DFT results

Q: What does r²SCAN+U give for LiNbO3-type ZnTiO3 [R3c]?
A: The formation enthalpy is -2.64 eV/atom.
As measured, ZnTiO3 (R-3) has a formation enthalpy of -309.1 kcal/mol (298 K).

Task: estimate the DFT-r2SCAN result for SrLa3Al6Th4Si6O10 [R3m].
Answer: formation enthalpy -2.27 eV/atom

Q: What does DFT-r2SCAN give for L12 LuAl3 [Pm-3m]?
A: The formation enthalpy is -0.44 eV/atom.

Task: estimate the r²SCAN+rVV10 result for SbAsO₃ [P2₁/c].
Answer: formation enthalpy -1.35 eV/atom

Q: What does DFT-r2SCAN give for ZrMoSn [I4/mmm]?
A: The formation enthalpy is -0.26 eV/atom.

Task: estimate the DFT-r2SCAN result for In2AlO2 [P-3m1].
Answer: formation enthalpy -1.84 eV/atom

Task: estimate the r²SCAN+U result for KCuFe(PO4)2 [P21/c].
Answer: formation enthalpy -2.18 eV/atom

Q: What does r²SCAN+rVV10 give for Na₃SbSeS₃ [R3c]?
A: The formation enthalpy is -0.93 eV/atom.

Task: estimate the r²SCAN+rVV10 result for PoTe [P2].
Answer: formation enthalpy -0.01 eV/atom

Task: estimate the r²SCAN+U result for sodium cobalt oxide (NaCoO₂) [Pna2₁].
Answer: formation enthalpy -1.40 eV/atom

Q: What does DFT-HSE06 give for GeSi₄C₅ [I-4m2]?
A: The formation enthalpy is -0.14 eV/atom.

Task: estimate the DFT-r2SCAN result for SrSc₄O₆ [Cmcm].
Answer: formation enthalpy -3.43 eV/atom

Q: What does r²SCAN+rVV10 give for Li₃Ti₅Co₃Ni₂Ge₅ [C2]?
A: The formation enthalpy is -0.60 eV/atom.

Task: estimate the DFT-r2SCAN result for Co2TeO6 [P42/mnm].
Answer: formation enthalpy -1.19 eV/atom

Q: What does r²SCAN+rVV10 give for Mg₂AlVN₄ [I-4]?
A: The formation enthalpy is -1.28 eV/atom.

Task: estimate the DFT-HSE06 result for B₂Te₂O₉ [P2/c].
Answer: formation enthalpy -1.42 eV/atom